According to DFT (r2SCAN), the Ga1 Li1 Mg2(110) surface (No. 225) (film thickness 6.9 Å) has a workfunction of 4.0 eV.
At the DFT (r2SCAN) level, the Co1 Ir1 Si2(100) surface (No. 4) (film thickness 9.2 Å) shows a workfunction of 4.9 eV.
At the DFT-LDA level, the Ge2 Pb1 Si1(11-20) surface (No. 160) (film thickness 8.5 Å) (remark: doubtful) shows a workfunction of 4.7 eV.
At the DFT (PBE) level, the Ge1 Ni2 Si1(010) surface (No. 26) (film thickness 17.3 Å) shows a workfunction of 4.3 eV.
At the DFT (PBE) level, the Al12 W1(001) surface (No. 204) (film thickness 7.5 Å) shows a workfunction of 4.0 eV.
At the DFT (PBE) level, the Co1 Pt1 Si2 Ti2(010) surface (No. 11) (film thickness 3.7 Å) shows a workfunction of 4.4 eV.
According to DFT (PBEsol), the Co4 Fe5 Ni1(110) surface (No. 123) (film thickness 4.0 Å) has a workfunction of 4.9 eV.
According to DFT-LDA, the N6 Sc5 Y1(100) surface (No. 12) (film thickness 4.8 Å) has a workfunction of 3.5 eV.
At the DFT (PBE) level, the Al5 Cu4 Ni1(010) surface (No. 8) (film thickness 6.1 Å) shows a workfunction of 4.6 eV.
According to DFT (PBEsol), the Al2 Cu1(001) surface (No. 12) (film thickness 13.5 Å) has a workfunction of 4.4 eV.
At the revPBE level, the Au1 Cu1 Sn8(100) surface (No. 21) (film thickness 6.7 Å) shows a workfunction of 3.7 eV.
According to DFT (PBE), the (001) surface of Cu (Fm-3m) (14.5 Å film) has a workfunction of 4.5 eV. Measurements on it find a work function of 4.6 eV (single crystal, (001) face).